Calculated properties

[r2SCAN] Pb2TiTcO6 in Imm2: net spin moment = 0.20 μ_B/atom
[r2SCAN+D4] delafossite LaCuO2 in R-3m: net spin moment = 0.00 μ_B/atom
[HSE06] Na2CO3 in P-62m: net spin moment = 0.00 μ_B/atom
[r2SCAN] Na2Mg(N3)4 in P2/m: net spin moment = 0.00 μ_B/atom
[r2SCAN] V4CNH2 in P2/c: net spin moment = 0.00 μ_B/atom
[r2SCAN+rVV10] MnNiP in P4/nmm: net spin moment = 0.00 μ_B/atom
[r2SCAN+U] Cr4Ge2O9 in R32: net spin moment = 0.00 μ_B/atom
[r2SCAN] KGeBr3 in P21/m: net spin moment = 0.00 μ_B/atom
[r2SCAN] VMoP2 in Imm2: net spin moment = 0.00 μ_B/atom
[r2SCAN] HfGa in Cmcm: net spin moment = 0.00 μ_B/atom
[r2SCAN] CaCdZn in Imm2: net spin moment = 0.00 μ_B/atom
[r2SCAN] MgFe3O6 in R3: net spin moment = 0.40 μ_B/atom
[r2SCAN] TlAgW2O8 in P-1: net spin moment = 0.00 μ_B/atom
[r2SCAN+rVV10] AuTeBr7 in P-1: net spin moment = 0.00 μ_B/atom
[r2SCAN] CaGdAgF6 in P-6 (remark: the magnetic order is undecided): net spin moment = 0.00 μ_B/atom
[r2SCAN+U] KMnO4 in I41/a: net spin moment = 0.00 μ_B/atom
[r2SCAN] Na3Al3Sb4 in I-43d: net spin moment = 0.00 μ_B/atom
[r2SCAN+U] Na3MnF6 in P-1 (remark: the magnetic order is undecided): net spin moment = 0.40 μ_B/atom
[r2SCAN] Na2IrSi3 in P6_3/mmc: net spin moment = 0.00 μ_B/atom
[r2SCAN+rVV10] Lu2SnTe4 in P63/mmc: net spin moment = 0.00 μ_B/atom
[r2SCAN+rVV10] Pb2CuO2Br2 in P2_1/m: net spin moment = 0.00 μ_B/atom
[r2SCAN] LaGdSb4 in Cmc21: net spin moment = 0.00 μ_B/atom
[PBE] MnFeCo2 in Fm-3m: net spin moment = 2.24 μ_B/atom
[HSE06+D3] Au2WSe4 in I-42m: net spin moment = 0.00 μ_B/atom